{"compound": "wurtzite aluminium nitride", "system": "Mo dopant on an Al site, charge +3, no free-carrier scattering, 1e20 defects/cm³", "method": "HSE06 (partly with r2SCAN force constants) + T-matrix and Boltzmann transport", "remark": "the same calculation in r2SCAN missed its lab check on dopants that give free carriers; the defect's scattering is probably a little low; from a small supercell, whose images affect the defect strongly", "mean phonon-defect scattering rate (2 THz) [ns⁻¹]": 1.5, "mean phonon-defect scattering rate (3 THz) [ns⁻¹]": 11, "mean phonon-defect scattering rate (4 THz) [ns⁻¹]": 76, "mean phonon-defect scattering rate (6 THz) [ns⁻¹]": 200, "mean phonon-defect scattering rate (8 THz) [ns⁻¹]": 160, "mean phonon-defect scattering rate (12 THz) [ns⁻¹]": 200}
{"compound": "K adatom on free-standing graphene with a divacancy having 4 edge C atoms substituted by N", "method": "RPBE on r2SCAN+rVV10 geometries", "remark": "not checked against measurements", "barrier to pass through the sheet from where it lands [eV]": 4.09}
{"compound": "vitreous MgSiO3", "system": "reaction Mg-O + HF → Mg-F + H-O of one molecule with one Mg-O bond, at one 3.05 Å bond picked as typical, with the attacked Mg bonded to 5 O, and the leaving O to 2 Si at angles of 77° and 149° to the bond", "method": "rev-vdW-DF2 on r2SCAN+rVV10 geometries", "remark": "barely checked against measurements; a learned potential made the glass; other bonds change too; probably about 0.2 eV too low, to judge by coupled cluster on molecules; the search is unsure in glasses with a metal; the attacked bond doesn't fully break", "activation barrier (from the molecule's lowest state beside the bond) [eV]": 0.91}
{"compound": "one layer of pseudomorphic Mo on Ta(110)", "method": "DFT-PBEsol", "remark": "the added element's arrangement is assumed", "work function [eV]": 4.5}
{"compound": "Ruddlesden-Popper Sr3Ti2O7 with 2 Hf for Ti in 2 formula units", "system": "lowest arrangement found, stress-free, space group Cc, the ideal Ruddlesden-Popper cell's axes a ≤ b", "method": "DFT (LDA)", "remark": "the same calculation in r2SCAN+rVV10 missed its lab check; the cell is polar, so this may be a frozen ferroelectric's response", "soft-mode frequency along a [cm-1]": 117, "soft-mode frequency along b [cm-1]": 117, "soft-mode frequency along c [cm-1]": 221, "soft-mode share of the ionic permittivity along a": 0.15, "soft-mode share of the ionic permittivity along b": 0.15, "soft-mode share of the ionic permittivity along c": 0.14}
{"compound": "the reaction TiBr4* → TiBr3* + Br* on Si-terminated C54-TiSi2(111) precovered with 8.8 Br per nm²", "system": "1.36 nm² cell", "method": "rev-vdW-DF2", "remark": "this method missed its lab check on clean surfaces' barriers; the layer has a lower arrangement that the search missed; the barrier may be too high, as the path starts above the reactants' lowest state; the surface itself rearranges; the layer rearranges into a higher form than its reference, and a lower one may exist; the search may have missed a lower arrangement of the layer; may include a further rebuilding of the surface; the layer is metastable; DFT didn't follow the whole path", "energy of the transition state relative to the gas-phase reactant [eV]": 2.22}
{"compound": "amorphous InGaZnO4 of low density (5.53 g/cm³)", "system": "Ga atom (neighbours O at 1.83, 1.83 and 1.86 Å; H at 1.63 Å; nearest metal Zn at 3.09 Å; 1.63 Å from the defect) at an O vacancy holding two H (charge 0; as two H on metals; the missing O was bonded to 1 Ga and 2 Zn; nearest metals Zn at 1.7 Å, Ga at 2.2 Å, Zn at 2.6 Å, Zn at 3.3 Å and Ga at 3.7 Å)", "method": "HSE06 on r2SCAN geometries", "remark": "such values missed their lab check; a learned potential made the glass; includes a lasting rearrangement of the glass", "quadrupole coupling C_Q of ⁷¹Ga [MHz]": 7.8, "field-gradient asymmetry η": 0.75}
{"compound": "clean Cu(111)", "system": "band of the bend of NH bonded to C and two Cu (the highest in wavenumber of 4 such; one mode per cell) at the reacting site after the step aniline → NHPh* + H* (aniline dissociates at a bond to H), 0.9 nm² cell", "method": "DFT-PBEsol", "remark": "such values missed their lab check in r2SCAN+rVV10; the product may have lower forms", "harmonic wavenumber [cm-1]": 1160}
{"compound": "4H-carborundum", "system": "N dopant on a C site adjacent to a Si vacancy, in its lowest form at each charge", "method": "DD-r2SCAN", "remark": "not checked against measurements", "lowest principal value of the elastic dipole (positive if it expands the crystal) (charge -1, Fermi level at the valence band top) [eV]": -3.6, "middle principal value of the elastic dipole (positive if it expands the crystal) (charge -1, Fermi level at the valence band top) [eV]": -1.2, "highest principal value of the elastic dipole (positive if it expands the crystal) (charge -1, Fermi level at the valence band top) [eV]": 5.4}
{"compound": "one Ne atom on free-standing graphene with a six-atom hole (one ring) whose 6 rim atoms each carry one H", "method": "transition-state theory on HSE06-D3(BJ) on r2SCAN+rVV10 geometries", "remark": "not checked against measurements; rough, by a factor of ten or more; no tunnelling", "log10 of the rate of crossing the barrier through the sheet in s⁻¹ (per opening, from the gas at 1 bar, 25 °C)": -8.9, "log10 of the rate of crossing the barrier through the sheet in s⁻¹ (per opening, from the gas at 1 bar, 400 °C)": -0.4}
{"compound": "amorphous In-Zn oxide (In:Zn = 2:1)", "system": "In atom (bonded to 6 O; 3.80 Å from the defect) at an O vacancy (charge +2; the missing O was bonded to 4 In; nearest metals In at 2.0 Å, In at 2.1 Å, In at 2.3 Å, In at 2.6 Å and In at 3.4 Å)", "method": "LAK on r2SCAN geometries", "remark": "such values missed their lab check, which had only other elements; a learned potential made the glass", "quadrupole coupling C_Q of ¹¹⁵In [MHz]": -242}
{"compound": "Al/Ta co-doped tetragonal HfO2 (P42/nmc) with 6.25% Al and 6.25% Ta on the cation sites", "system": "stress-free, one quasi-random Hf28Al2Ta2O64 cell", "method": "r2SCAN+rVV10", "remark": "the tetragonal cell is distorted, and is tetragonal only on average", "effective coordination number of O": 3.0, "mean bond length of O [Å]": 2.085}